Q: What does r2SCAN give for La₂Pt₃CuSn₄ (P-4m2)?
A: The nearest neighbours (Pt–Sn) is 2.63 Å, the nearest neighbours (Cu–Sn) is 2.66 Å and the nearest neighbours (La–Pt) is 3.45 Å.